HSE06 predicts that MgZnSe2 in Aem2 has a ΔE$_f$ of -1.13 eV atom⁻¹. r²SCAN+rVV10 gives monoclinic Ba$_2$Ti$_2$SnO$_8$ in C2/m, No. 12 a ΔE$_f$ of -3.02 eV atom⁻¹.